- calculated (HF)3(H2S)(NH2F) structure: counterpoise-corrected MP2/CBS with CCSD(T) correction for pairs and strains average binding energy per monomer (BE/n) 27.4 kJ mol⁻¹
- V2Si2O9 (#164), neutral missing O atom (Va_O), O-rich: r2SCAN formation enthalpy 4.11 eV
- (110)-oriented Heusler Ni2CuSb surface, no spin: r2SCAN surface energy per unit area 1.08 J/m^2
- SnGeO4 (#13): r2SCAN net spin moment 0.00 μB per atom
- (001)-oriented β-SrNH surface: r²SCAN+rVV10 surface energy per unit area 0.57 J/m^2
- PaRu3Be (Pm-3m), no spin: r2SCAN volume per atom 14.9 Å³/atom
- surface of H2N–Si–Si–CN dimers strained by −1%: VASP (PBE, initial state) left-atom Si 2p BE shift 0.30 eV, ΔEB(Si 2p) of the right atom 0.38 eV
- CuGaO2, doped with 10^18.5 cm⁻³ Zn, grown at 1100 °C with anion share 1 and copper share 1: our DFT code (r²SCAN) log10 of the hole concentration in cm⁻³ 20.16, log₁₀ of the solubility C_sol in cm⁻³ 20.92, dopant supersaturation -0.702 eV
- Cs4IBr3 (#123): an optimally tuned hybrid (PBE-based) tuned fraction of short-range exact exchange 48.4 %, quadratic spread of the Wannier function used to tune the functional 2.96 Å²
- Ba2AuO2I (C2/m): HSE06 computed smallest direct gap 3.66 eV
- Mg3Co2O6 (#12): r2SCAN mass density 4.74 g/cm³, ΔE vs. competing phases 138 meV atom⁻¹, cohesive energy Ec 4.99 eV per atom
- Sn(TeO3)2 (#147): r2SCAN volume per atom 17.5 Å³/atom